Calculated properties

Compound; Symmetry; Case; Method; Remark; Result
tin sulfide (SnS2); I4/m, no. 87; -1.5% uniaxial strain parallel to [001]; SevenNet-0 (machine-learned potential); -; "energy relative to the unstrained cell 0.882 meV/atom; uniaxial stress, positive in tension -0.639 GPa"
sodium aluminum silicide (NaAlSi); P4/nmm, no. 129; +2.25% (001) biaxial strain; PET-OMat-S (machine-learned potential); -; "energy relative to the unstrained cell 5.812 meV/atom; mean in-plane stress, positive in tension 1.910 GPa"
GeTe; -; sheet, -3% biaxial strain in its plane; PBEsol; -; "energy relative to the unstrained cell 18.76 meV/atom; mean in-plane stress, positive in tension -2.474 N/m"
TiAl3C3; P63/mmc; +2% biaxial strain in the (0001) plane; PBE; -; "energy relative to the unstrained cell 11.77 meV/atom; mean in-plane stress, positive in tension 8.223 GPa"
Al2In2BiAs2Sb; Pmm2; -1% uniaxial strain along [010]; PBE; -; "energy relative to the unstrained cell 0.524 meV/atom; uniaxial stress, positive in tension -0.510 GPa"
MgYAuPb intermetallic; F-43m, no. 216; +1% (001) biaxial strain; PBE; doubtful; energy relative to the unstrained cell -0.239 meV/atom
Ta2O5; Pmmn; -1.5% uniaxial strain along [001]; SevenNet-0 (machine-learned potential); -; "energy relative to the unstrained cell 5.684 meV/atom; uniaxial stress, positive in tension -9.560 GPa"
hafnium zirconium sulfide (HfZrS4); -; nanosheet, strained +1.5% along both in-plane axes; PBE; -; "energy relative to the unstrained cell 4.420 meV/atom; mean in-plane stress, positive in tension 1.304 N/m"